Calculated properties

crystal  space group  system  method  remark  result
CoNi2  -  (0001) film, about 12 Å thick ({111} on the underlying cubic axes)  PBEsol+SOC  -  density of states within about 0.2 eV of the Fermi level 1.299 states/eV per atom; largest spin moment on one atom 1.704 μB; largest orbital moment on one atom, in size 0.074 μB
rhombohedral In$_3$Te$_2$  R$\bar{3}$m, rhombohedral  (11$\bar{2}$0) surface plane, d$_{slab}$ = 8.6 Å  HSE06 hybrid DFT  doubtful: it includes the strain energy of another functional's geometry  surface energy 0.24 J/m2
orthorhombic Y$_2$PdGe  Amm2, orthorhombic  (010) surface plane, d$_{slab}$ = 7.7 Å  HSE12  -  work function 3.37 eV
orthorhombic Fe$_2$Pd$_6$Au  Fmmm, orthorhombic  -  EAM (force field)  -  volume 14.3 Å³/atom
orthorhombic PdCu$_2$Se$_4$  Imma, orthorhombic  neutral Pd vacancy, 28-site supercell  r2SCAN+SOC  -  density of states within about 0.4 eV of the Fermi level 0.519 states/eV per atom
rhombohedral Hf$_2$CN  R3m, rhombohedral  neutral Hf vacancy (next to 3 C and 1 N), 28-site supercell  r2SCAN meta-GGA  -  mean outward shift of the defect site's first shell of neighbours 0.242 Å; largest shift of a host atom 0.299 Å
In2Ga2N3As  R3m  (11-20) surface, 7.1 Å film  PET-OMat-S (machine-learned potential)  -  surface energy 0.69 J/m2
monoclinic In$_6$NP$_3$As$_2$  Cm, monoclinic  -  r2SCAN meta-GGA  -  volume 24.7 Å³/atom
monoclinic SnBi$_2$Sb  C2/m, monoclinic  -  r2SCAN meta-GGA  -  lattice constant a 7.858 Å; lattice constant b 4.459 Å; lattice constant c 7.665 Å; density 8.616 g/cm³; mean distance to the nearest neighbour 3.157 Å; mean distance from Sb to its 6 nearest neighbours 3.177 Å
LaCo4B  P6/mmm  -  DFT-LDA  -  density of states within about 0.4 eV of the Fermi level 1.240 states/eV per atom; spin polarisation near the Fermi level -45.13 %; largest spin moment on one atom 1.460 μB
hexagonal YFe$_3$Ni$_2$  P6/mmm, hexagonal  neutral Y antisite on the Fe site, 36-site supercell  r2SCAN meta-GGA  -  mean outward shift of the defect site's first shell of neighbours 0.174 Å; largest shift of a host atom 0.211 Å
monoclinic Ti$_3$Ta$_3$Si$_4$  C2, monoclinic  In on the Si site (site 3 of 3), site fraction 1/12  r2SCAN meta-GGA  -  density of states within about 0.4 eV of the Fermi level 0.373 states/eV per atom
trirutile WV$_2$O$_6$  -  -  GGA-PBEsol  -  net magnetic moment 0.39 μB/atom
orthorhombic Na$_2$AgP  Cmcm, orthorhombic  Pb on the Na site, site fraction 1/16  r2SCAN meta-GGA  -  lattice constant a 8.654 Å; lattice constant b 7.178 Å; lattice constant c 5.568 Å; mean distance from the doped site to its 15 nearest neighbours 3.347 Å; change in volume per atom 0.764 %
tetragonal Ag$_5$ZnSb  P4/mmm, tetragonal  Li on the Zn site, site fraction 1/4  r2SCAN meta-GGA  -  substitution energy -0.39 eV
tetragonal ScHfCo$_2$  P4/mmm, tetragonal  (110) surface plane, d$_{slab}$ = 6.6 Å  HISS  -  spin polarisation near the Fermi level 20.62 %; largest spin moment on one atom 1.703 μB